Simulation summary

Crystal	Space group	Theory	Largest sphere-integrated Cu moment magnitude [μB]	Largest sphere-integrated O moment magnitude [μB]
Bi4Cu3O14V2	P-1, #2	HSE06	0.73	0.13